Calculated properties

We ran HSE06 on Ba4Zr3Se10 (I4/mmm) and found that its mean atomic volume is 29.9 A^3/atom.
When Al₄Fe₅Ge (P4/mmm) is calculated with r²SCAN (remark: doubtful), the bulk modulus is 142 GPa.
When CHf₂ (P-3m1) is calculated with MS1, the electronic density of states near the Fermi level (within about 0.2 eV) is 0.652 states/eV per atom and the mean Fermi speed is 3.467 10⁵ m/s.
We ran r²SCAN on wolframite-type MnMoO4 (P2/c) (on the lattice of MgMoO4) and found that its onset of the high-absorption region (α ≥ 10/μm) is 1.112 eV, its R(589 nm) is 30.63 %, its index of refraction n for 589 nm light is 2.414, its extinction coefficient κ (λ = 589 nm) is 1.504, its index of refraction n for 193 nm light is 1.908 and its extinction coefficient κ (λ = 193 nm) is 1.363. In the lab, unstrained MnMoO4 (C2/m) shows a refractive index of 2.11 (mean index, strongly birefringent).